Computed values

Crystal & Symmetry & System & Functional & Remark & Result \\
\hline
Al3Sc & Pm-3m & atomic site-swapping disorder, long-range order parameter S = 0.49, with 1 fully ordered and 0 fully disordered, static lattice, directionally averaged & r2SCAN + Kubo-Greenwood on PBEsol geometries & not checked against measurements & residual resistivity 87.4 μΩ cm \\
ZrSi2 & Cmcm & randomly placed Si vacancies, 11.8 per 100 lattice sites, or 18% of the Si sites, atoms at rest, averaged over directions & r2SCAN + Kubo-Greenwood on PBEsol geometries & not checked against measurements & residual resistivity 217 μΩ cm; residual resistivity per defect concentration 18 μΩ cm per % of sites \\